First-principles data

At the PBEsol ΔSCF on r²SCAN+rVV10 geometries level, a surface Hf atom (bonded to 5 O and N, and to O of the adsorbate; 1.1 Å below the adsorbate-free surface's top heavy atom) beside intact adsorbed O3 on aminated m-HfO2(001) with 3.8 bridging NH2/nm² and 3.8 bridging OH/nm² (adsorbate coverage of 0.95 per nm²) (remark: its lab check passed, but had no case like this; the surface is metastable, as it has a lower form; its calibration, in a metal, may not carry over; at best metastable, as a reacted form is lower; a bond of the surface opens; less sure for a transition metal in a compound) shows a Hf 4f7/2 BE (vs. E_vac of the adsorbate-free surface, one-point calibration to experiment) of 20.18 eV.